Pt2Fe3 (I4/mmm) was studied in DFT (r2SCAN), where its ΔHf equals -0.26 eV per atom. Within r²SCAN+rVV10, P2Se3 (P21/c) is found to have a ΔHf of -0.07 eV per atom. Fe15Ta4Ti4Si9 (F-43m) was studied in DFT (r2SCAN), where its ΔHf equals -0.34 eV per atom. Cu2SiSe2S (Cmc21) was studied in DFT (r2SCAN), where its ΔHf equals -0.40 eV per atom. Within DFT (r2SCAN), Mg4SrBaN4 (P-3m1) is found to have a ΔHf of -0.81 eV per atom. Ti2YLaO5S2 (I4mm) was studied in DFT (r2SCAN), where its ΔHf equals -3.19 eV per atom. LaNa3N (P4/nmm) was studied in DFT (r2SCAN), where its ΔHf equals -0.58 eV per atom. Within r²SCAN+rVV10, NaGe2Br5 (C2) is found to have a ΔHf of -0.84 eV per atom. Within r²SCAN+rVV10, NbO2Br (Pnma) is found to have a ΔHf of -2.37 eV per atom. Within DFT (r2SCAN), K2HfO3 (Cmc21) is found to have a ΔHf of -2.72 eV per atom. Within r²SCAN+rVV10, Mo2V2O11 (R-3m) is found to have a ΔHf of -2.17 eV per atom. Within DFT-PBEsol, GaIn8Ag3 (P422) is found to have a ΔHf of -0.03 eV per atom.